Crystal & Space group & Case & Method & Remark & Result & lab value \\
\hline
alpha-Al$_{2}$O$_{3}$ & R$\bar{3}$c & W$_\text{Al}$, μ$_{tot}$(q = +3) = 0 μB, μ$_{tot}$(q = +2) = 1 μB & HISS & a lower state was found & mass-weighted displacement ΔQ between the charge states (+3/+2) 1.23 amu^½ Å; largest displacement of an atom between the charge states (+3/+2) 0.11 Å & - \\
cristobalite-like GeSe2 & I-42d & Ru on Ge's site & DD-RSH-CAM & - & distance from the Ru atom to its nearest neighbour, Se (charge -3) 2.35 Å; displacement of the Ru atom from the lattice site (charge -3) 0.56 Å & - \\
CH$_{3}$OH/Ni$_{2}$Al$_{3}$(10$\bar{1}$1) (Al-terminated) & - & - & rev-vdW-DF2 & - & zero-point energy change on adsorption 0.04 eV; net Bader charge on the adsorbate -0.16 e; work function change on adsorption (one adsorbate per 1.21 nm²) -0.56 eV; highest harmonic wavenumber of the adsorbate 3265 cm-1 & - \\
bare silicon (001) surface with a 2×1 reconstruction & - & band of the Si-H stretch of SiH bonded to three Si (one mode per cell) at the reacting site after the step SnH4(g) → SnH3* + H* (at neighbouring atoms of two dimers in one row (bare Si and bare Ge)), cell area 2.4 nm² & GGA-PBEsol & the product may have lower forms & mean length of the stretching bonds 1.504 Å & - \\
HfC & Fm-3m & in tension along [100], other stresses relaxed & r²SCAN & past the first instability in r2SCAN & distance between the Hf-C neighbours that the load stretches most (at 10% tensile strain) 2.552 Å; distance between the Hf-C neighbours that the load stretches most (at 12.5% tensile strain) 2.610 Å; distance between the Hf-C neighbours that the load stretches most (at 15% tensile strain) 2.668 Å; distance between the Hf-C neighbours that the load stretches most (at 17.5% tensile strain) 2.726 Å; distance between the Hf-C neighbours that the load stretches most (at 20% tensile strain) 2.784 Å; distance between the Hf-C neighbours that the load stretches most (at 22.5% tensile strain) 2.842 Å & - \\
hydroxyl-covered β-Ga$_{2}$O$_{3}$(010) surface bearing 5.8 terminal and 5.8 bridging OH groups nm⁻² & - & reaction O-H* + GaBr3 → O-GaBr2* + HBr (first ligand exchange), 1.37 nm² surface cell & r²SCAN+rVV10 & - & zero-point correction to the adsorption energy before reaction 0.02 eV; zero-point correction to the reaction energy (from the separated reactants to the separated products) -0.14 eV & - \\
(20$\bar{2}$3) hexagonal Co surface & P6$_{3}$/mmc & unreconstructed stepped surface, (10$\bar{1}$1) terraces with closely spaced top two planes, edge termination second lowest in PBEsol energy, with 7-fold coordinated Co as its least coordinated atom & r²SCAN+rVV10 on rescaled PBEsol geometries & not checked against measurements & work function 4.7 eV & Co (phase not stated): work function = 5 eV (typical literature value) \\
ferroelectric orthorhombic HfO$_{2}$ & - & H$_\text{i}$–Ta$_\text{Hf}$, charge -1, spin 1/2, about C1 symmetry, nucleus: Hf with 7 O at 2.04 to 2.25 Å, 3.4 Å from the atom with the most spin & PBEsol on HSE06 geometries & the electron may be partly the host's own & net spin on the atom (in its Voronoi cell) 0.013 electrons & - \\
initially clean InP(110) after adsorption of 2.7 N atoms per nm² & - & reaction N(g) → N(surface), 1.47 nm² surface cell & r²SCAN+rVV10 & this method missed its lab check on metals; a rebuilt layer, which a real surface needn't reach & mean reaction energy (from zero up to this coverage) -4.73 eV & - \\
a-In-Ga-O (cation ratio In:Ga = 1:1) & - & O atom (bonded to 2 In and 2 Ga; 2.86 Å from the defect) at interstitial H (charge -1; as H on metal; nearest metals In at 1.8 Å, In at 2.1 Å, Ga at 2.7 Å, In at 3.2 Å and Ga at 3.4 Å) & r²SCAN & such values missed their lab check; a learned potential made the glass; usually not the lowest form at this charge; includes a lasting rearrangement of the glass; the sign means little, as η is near 1 & quadrupole coupling C_Q of ¹⁷O 2.02 MHz; field-gradient asymmetry η 0.95 & - \\
wurtzite ZnO & P63mc & Ag on Zn's site next to a vacancy of Zn, charge -2, spin 1/2, about Cs symmetry, nucleus: Zn with 4 O at 1.89 to 2.00 Å, 2.96 Å from the atom with the most spin, mean of 2 alike & DD-PBE0 on HSE06 geometries & the isotropic part lacks core polarization & isotropic ⁶⁷Zn hyperfine coupling a -3.49 MHz; axial ⁶⁷Zn hyperfine coupling b (A∥ = a + 2b) 0.42 MHz & - \\
TaN(100) (cubic, clean, distorted) & - & C atom (bonded to H and 2 C; one of 2 alike) of intact adsorbed CoCp2, at a coverage of 0.65/nm² & r²SCAN on r²SCAN+rVV10 geometries & the thin slab distorts; the surface is metastable, as it has a lower form; partly dissociated, with a bond stretched by over 18% & Bader charge of C (ground state) -0.07 e; Bader charge of C (with the core hole, counting its charge) -1.28 e; adsorbate's gain of Bader electrons with the core hole (which overstates the charge transfer) 0.74 & - \\
N_O near the a-HfO$_{2}$/a-InGa$_{3}$Zn$_{2}$O$_{8}$ interface & - & 0.6 Å deep in the a-InGa$_{3}$Zn$_{2}$O$_{8}$ layer measured from interface 1, bonded to 1 Ga, 1 Hf and 1 Zn & TASK & one site in one model; the glass itself may hold the carrier; includes a wider rearrangement of the stack; not converged with the cell's size; the same calculation in HSE06 missed its lab check & transition level above valence band of amorphous InGa3Zn2O8 (+2/+1) 1.97 eV; transition level above valence band of amorphous InGa3Zn2O8 (+1/-1) 1.78 eV & - \\
4H-SiC & - & F$_\text{i}$–Al$_\text{Si}$, hexagonal Si site, spin moment 1 μB in charge state -1 and 0 μB in charge state -2 & r²SCAN & one charge is never the lowest (negative U); the pair isn't bound at some charges; this method missed its lab check & transition level above valence band (-1/-2) 0.77 eV; transition level below conduction band (-1/-2) 1.83 eV & - \\
amorphous mixed oxide of indium, gallium and zinc in the atomic proportions 5:1:3 & - & Zn atom (bonded to 5 O; to 4 O without the defect; 2.77 Å from the defect) at interstitial H (charge -1; as a hydroxyl; nearest metals Ga at 2.3 Å, Zn at 2.4 Å, In at 2.7 Å, Zn at 2.8 Å and In at 2.9 Å) & r²SCAN & not checked against measurements; a learned potential made the glass; it may ionize in a larger cell; metals trap two of the electrons, and in HSE06 such forms are almost never as stable as charge +1; includes a lasting rearrangement of the glass; without the cell's charged background, about 0.2 eV higher per unit of positive charge; with the core hole its sign may differ & initial-state Zn 1s binding-energy shift (relative to its element's mean in the defect-free film) 0.15 eV; initial-state Zn 1s binding-energy shift (relative to the same atom without the defect) -0.18 eV & - \\
amorphous mixed oxide of indium, gallium and zinc in the atomic proportions 1:4:1 & - & Ga atom (bonded to 4 O at 1.81 to 1.90 Å) (the lower in coupling of 2 such), defect-free, melt-quenched sample 5 & r²SCAN & such values missed their lab check; a learned potential made the glass & quadrupole coupling C_Q of ⁷¹Ga 9.8 MHz; field-gradient asymmetry η 0.43 & - \\